Simulation summary

Crystal, System, Method, Remark, r‡(H–N) for the reacting atoms [Å], r‡(Hf–O) for the reacting atoms [Å], r‡(O–H) for the reacting atoms [Å], r‡(Hf–N) for the reacting atoms [Å]
amorphous HfO2 with 6.7 OH per nm², "reaction O-H* + Hf(NMe2)4 → O-Hf(NMe2)3* + HNMe2 (Hf(NMe2)4 = tetrakis(dimethylamido)hafnium) at a full inhibitor layer of 1,2,4-triazole (bound by triazole + OH* → C2H2N3* + H2O; 4.2 per nm²), 1.19 nm² cell", r2SCAN+rVV10, one patch of a glass that a learned potential made, 1.48, 4.58, 1.15, 2.29